formula	symmetry	case	theory	result	experimental value
tetragonal NiPt5Fe2 intermetallic	I4/mmm	-1.2% biaxial strain in the (001) plane	MACE-MPA-0 (machine-learned potential)	lowest zone-centre optic mode frequency (negative when imaginary) 63.91 cm⁻¹	-
zinc aluminate spinel	Fd-3m	-1.5% uniaxial strain along [111]	PBEsol	lowest zone-centre optic mode frequency (negative when imaginary) 188.2 cm⁻¹; average high-frequency dielectric constant 3.475; zero-frequency electronic refractive index (directional average) 1.864; signed birefringence (nε − nω) -0.011	unstrained ZnAl2O4 (gahnite, Fd-3m): refractive index 1.78 (at 589 nm)